Within r2SCAN meta-GGA, Br₂O₆Sr (Cc, no. 9) is found to have a field gradient Vzz (Sr) of -4.84 ×10²¹ V/m², a field gradient's asymmetry (Sr) of 0.90, a quadrupole coupling size (Sr) of 35.7 MHz and a highest NQR line (Sr) of 5.54 MHz.

CCrGaV (P3̄m1, no. 164) was studied in r2SCAN meta-GGA, where its field gradient Vzz (V) equals 0.49 ×10²¹ V/m², its field gradient's asymmetry (V) equals 0.67, its quadrupole coupling size (V) equals 0.614 MHz, its highest NQR line (V) equals 0.125 MHz, its field gradient Vzz (Cr) equals 1.20 ×10²¹ V/m² and its field gradient's asymmetry (Cr) equals 0.38.

Fe₂NbTi (P4/mmm, no. 123) was studied in r2SCAN meta-GGA, where its field gradient Vzz (Ti) equals 0.36 ×10²¹ V/m², its field gradient's asymmetry (Ti) equals 0.00, its quadrupole coupling size (Ti) equals 2.18 MHz, its highest NQR line (Ti) equals 0.467 MHz, its field gradient Vzz (Nb) equals -0.59 ×10²¹ V/m² and its field gradient's asymmetry (Nb) equals 0.00.

Within r2SCAN meta-GGA, AgHfMgSc (P4mm, no. 99) is found to have a field gradient Vzz (Sc) of -0.92 ×10²¹ V/m², a field gradient's asymmetry (Sc) of 0.00, a quadrupole coupling size (Sc) of 4.90 MHz, a highest NQR line (Sc) of 1.05 MHz, a field gradient Vzz (Mg) of -0.41 ×10²¹ V/m² and a field gradient's asymmetry (Mg) of 0.00.